DFT results

Q: What does DFT (r2SCAN) give for an O atom (bonded to 2 In and 1 Zn; 3.49 Å from the defect) at an O vacancy holding one H (charge -1; as H on metal; the missing O was bonded to 1 In and 3 Zn; nearest metals In at 1.6 Å, In at 1.8 Å, Zn at 2.0 Å, Zn at 3.6 Å and In at 3.9 Å) in melt-quenched amorphous InGaZnO<sub>4</sub> (quench rate 270 K/ps) (remark: such values missed their lab check; a learned potential made the glass; metals trap two of the electrons, and in HSE06 such forms are almost never as stable as charge +1; includes a lasting rearrangement of the glass)?
A: The ¹⁷O quadrupole coupling constant (C_Q) is 5.37 MHz and the quadrupolar asymmetry is 0.86.

Q: What does DFT (r2SCAN) give for an O atom (bonded to 3 In at 2.08 to 2.19 Å) in amorphous In-Ga-Zn-O (In:Ga:Zn = 10:1:1) (no defects, quench #3) (remark: such values missed their lab check; a learned potential made the glass)?
A: The ¹⁷O quadrupole coupling constant (C_Q) is 5.84 MHz and the quadrupolar asymmetry is 0.47.